reduced-density amorphous InGaZnO4 (ρ = 5.24 g cm⁻³), O atom (bonded to 2 In, 1 Ga and 1 Zn; 3.79 Å from the defect) at interstitial H (charge -1; as a hydroxyl; nearest metals Ga at 2.4 Å, Zn at 2.5 Å, Zn at 2.5 Å, In at 2.6 Å and In at 3.1 Å) by LAK on r²SCAN geometries (remark: such values missed their lab check; a learned potential made the glass; metals trap two of the electrons, and in HSE06 such forms are almost never as stable as charge +1; includes a lasting rearrangement of the glass) => ¹⁷O quadrupole coupling constant (C_Q) 2.61 MHz